| crystal | symmetry | theory | remark | highest Γ-point phonon frequency [cm⁻¹] |
|---|---|---|---|---|
| VMo5Al2 | No. 115 | SevenNet-0 (machine-learned potential) | without LO-TO splitting | 311 |
| Ca3BAsO3 | No. 194 | r²SCAN | without LO-TO splitting | 1299 |